Computed values

We ran r²SCAN with semicore states on an O atom (bonded to 4 Zn at 1.89 to 2.08 Å) in a-InGaZnO (In:Ga:Zn = 1:1:4) (quenched, defect-free, sample ID 2) (remark: such values missed their lab check; a learned potential made the glass) and found that its electric quadrupole coupling constant C_Q of the O-17 nucleus is -1.00 MHz. When gaseous GeH3(OiPr)⁺ (doublet, cation of: isopropoxygermane) is calculated with ωB97X-D3(BJ), the Hirshfeld partial charge on germanium is 0.51 e, the partial charge (Hirshfeld) per terminal H on the central Ge is -0.01 e, the Hirshfeld charge on the isopropoxide ligand is 0.50 e, the Ge Hirshfeld spin population is 0.02, the spin population (Hirshfeld) of each terminal hydrogen attached to the central germanium is 0.02 and the Hirshfeld spin population of the OiPr group is 0.95. We ran transition-state theory on HSE06-D3(BJ)//r²SCAN+rVV10 on the reaction GeH4(g) → GeH3* + H* (dissociative adsorption; GeH3 goes to the C atom and H to the Si atom) at an atom of a step's edge and the lower terrace's nearest (bare C and bare Si) on otherwise H-covered 4H-SiC(0001) with bilayer steps (2.62 nm² cell) (remark: r2SCAN+rVV10 missed its lab check on barriers; a barrierless path may exist; a lower path may exist) and found that its lg(r/s⁻¹) per free surface site, gas → TS, 1 Torr, 1100 °C is 4.4, its lg(r/s⁻¹) per free surface site, gas → TS, 1 Torr, 1350 °C is 4.4 and its lg(r/s⁻¹) per free surface site, gas → TS, 1 Torr, 1600 °C is 4.4. We ran harmonic transition-state theory on RPBE//rev-vdW-DF2 on the elementary step cyclo[CH₂CH₂CH₂CH₂CH₂]* → cyclo[CH₂CH₂CH₂CH₂CH]* + H* on the Mo(111) surface and found that its log₁₀(k_−1/s⁻¹), reverse step, per site with θ = 1 for each reacting adsorbate, T = 300 °C is 7.3 and its log10 of the fraction of gas-phase collisions with the surface that lead to reaction at 300 °C is -10.5.